Computed values

crystal & symmetry & case & method & remark & result \\
\hline
unsupported 5-cation-layer (010) slab cleaved from ferroelectric o-ZrO2 (Pca21) & - & polar axis [001], no adsorbates & r²SCAN+rVV10 & not checked against measurements & polymorph energy of the bulk from which the slab was cut, measured from the monoclinic (P21/c) bulk 34.8 meV per cation \\
CH3Cl(ads) → CH3(ads) + Cl(ads) on the Mo(110) surface & - & - & r²SCAN+rVV10//rev-vdW-DF2 & the same calculation in rev-vdW-DF2 missed its lab check & reaction barrier measured from the adsorbed reactant 0.16 eV; transition-state energy relative to the gas-phase reactant -0.65 eV \\
4H-SiC & P63mc & O on C's site next to O on C's site, 4H polytype, charge -1, spin 1/2, on the hexagonal site of C and the hexagonal site of C, about C1 symmetry, nucleus: Si with 3 C at 1.90 to 1.95 Å, 2.98 Å from the atom with the most spin & HSE06 & the isotropic part lacks core polarization & smallest-magnitude principal value of the ²⁹Si hyperfine tensor -142 MHz; intermediate-magnitude principal value of the ²⁹Si hyperfine tensor -145 MHz; ²⁹Si HF tensor principal value A_ii (largest in magnitude) -181 MHz \\
a-InGaZnO4 (low density, 5.53 g/cc) & - & In atom (bonded to 4 O; 3.59 Å from the defect) at interstitial H (charge -1; as H on metal; nearest metals In at 1.8 Å, In at 2.3 Å, Ga at 3.2 Å, Zn at 3.5 Å and Ga at 3.5 Å) & HSE06 on r²SCAN geometries & such values missed their lab check, which had only other elements; a learned potential made the glass; usually not the lowest form at this charge & ¹¹⁵In quadrupolar coupling constant C_Q 184 MHz \\